First-principles data

Formula	Case	Theory	Remark	Result
wurtzite AlN alloyed with Mg and Si at 8.33% and 8.33% of the cation sites, respectively	stress-free, one quasi-random Al40Mg4Si4N48 cell	DFT (PBEsol)	the same calculation in HSE06 missed its lab check	calculated band gap (counting any defect levels) 3.47 eV
BBr3/Mo(111)	-	optB88-vdW//rev-vdW-DF2	the same calculation in rev-vdW-DF2 missed its lab check; some starts fell apart, so it may be short-lived	E_ads (negative if bound) -3.09 eV; formation energy taking HBr(g), BH3(g) and H2(g) as reference states -5.19 eV